{"formula": "C2SiTa", "sg": "P3m1", "case": "neutral carbon vacancy defect (next to 3 Si and 1 Ta), pure-element reservoirs, 36-atom supercell", "xc": "DFT (r2SCAN)", "ΔEf [eV]": 2.06}
{"formula": "CuAgI2", "sg": "P-4m2", "xc": "WC", "volume per atom [Å3/atom]": 29.7}
{"formula": "chromium(III) oxychloride (CrOCl)", "sg": "Pmmn", "case": "sheet, layer count 1", "xc": "PBEsol+U", "maximum site-projected spin moment [μB]": 3.011}
{"formula": "ordered Hf0.5Ti0.5Si2(0 0 1)", "sg": "P2/c", "case": "12.1 Å thick film", "xc": "DFT-PBEsol", "average nearest-neighbour interatomic distance [Å]": 2.524, "film thickness measured between the outermost atomic centers [Å]": 10.90, "smallest interatomic separation [Å]": 2.398}